According to DD-PBE0 on HSE06 geometries, Cl incorporated on the O sublattice (ClO) in bixbyite yttria (charge 0, spin 1/2, about C1 symmetry, nucleus: Y with 6 O at 2.24 to 2.38 Å, 3.65 Å from the atom with the most spin) (remark: hardly checked against measurements for such a metal; the orbital term is left out, and may be large; the isotropic part lacks core polarization) has an isotropic ⁸⁹Y hyperfine coupling a of -16.0 MHz and an axial ⁸⁹Y hyperfine coupling b (A∥ = a + 2b) of -2.53 MHz.